tetragonal Zn₂InSb₂ (I4/mmm), -1.2% biaxial strain in the (110) plane | HSE | calculated band gap: 0.00 eV